DFT results

With HSE06, we obtain for Pt substituting for Ga in zinc-blende GaP (total spin moment of 1 μB in the -2 charge state and 0 μB in the -3 charge state) (remark: such energies were too low in their lab check) a vertical photoionization energy for electron emission from charge state -3 of 0.37 eV, a vertical optical emission energy, defect to valence band, charge -3 before capture of 1.89 eV and a vertical photoionization energy for hole emission from charge state -2 of 2.24 eV.
With HISS, we obtain for Si on Hf's site in HfO2 (Pca21) (net spin 1 μB at charge -1 and 0 μB at charge -2) (remark: such values missed their lab check) a vertical photoionization energy for electron emission from charge state -2 of 2.60 eV and a vertical optical emission energy, defect to valence band, charge -2 before capture of 4.37 eV.
Calculations on a complex of Y substituting for Zr and a missing O atom in HfO4Zr (Pc, No. 7) (O site, 1 Hf + 2 Zr neighbours at a mean 2.11 Å, net moment 1 μB at charge +2 and 0 μB at charge +1) with DD-r2SCAN (remark: the host also self-traps holes; such values missed their lab check) yield a vertical photoionization energy for hole emission from charge state +2 of 2.20 eV.